* HfO2/SiO2 on Si(110), O vacancy (charge +2; 1.5 Å into the amorphous HfO2 from the SiO2/HfO2 interface nearest the channel's upper face; nearest its centre are Hf at 2.1 Å, O at 2.1 Å and Hf at 2.2 Å) in a stack: PBEsol on HSE06 geometries (remark: atoms' shifts narrowly missed their lab check; one small model of the interface) initial-state Hf 4f binding-energy shift caused by the defect (one atom 2.1 Å from the defect's centre) 0.67 eV, initial-state O 1s binding-energy shift caused by the defect (one atom 2.1 Å from the defect's centre) 1.34 eV, initial-state Hf 4f binding-energy shift caused by the defect (one atom 2.2 Å from the defect's centre) 1.01 eV, initial-state Hf 4f binding-energy shift caused by the defect (one atom 2.4 Å from the defect's centre) 0.28 eV, initial-state O 1s binding-energy shift caused by the defect (one atom 2.4 Å from the defect's centre, the lower in value of 2 sorts there) 0.41 eV, initial-state O 1s binding-energy shift caused by the defect (one atom 2.4 Å from the defect's centre, the higher in value of 2 sorts there) 0.64 eV
* a-HfO$_{2}$/ML-WSe$_{2}$, O dangling bond (backed by two Hf) with F in place of the O (charge 0; 1.4 Å into the amorphous HfO2 from the interface; nearest its centre are F at 0.0 Å, Hf at 2.1 Å and Hf at 2.1 Å) in a stack: PBEsol on HSE06+D3(BJ) geometries (remark: atoms' shifts narrowly missed their lab check; one small model of the interface) initial-state Hf 4f binding-energy shift caused by the defect (one atom 2.1 Å from the defect's centre, the lower in value of 2 sorts there) 0.12 eV, initial-state Hf 4f binding-energy shift caused by the defect (one atom 2.1 Å from the defect's centre, the higher in value of 2 sorts there) 0.23 eV, initial-state O 1s binding-energy shift caused by the defect (one atom 2.5 Å from the defect's centre) -0.05 eV, initial-state O 1s binding-energy shift caused by the defect (mean over 2 atoms 2.6 Å from the defect's centre) -0.04 eV, initial-state O 1s binding-energy shift caused by the defect (one atom 2.7 Å from the defect's centre) 0.07 eV, initial-state O 1s binding-energy shift caused by the defect (one atom 2.9 Å from the defect's centre) 0.06 eV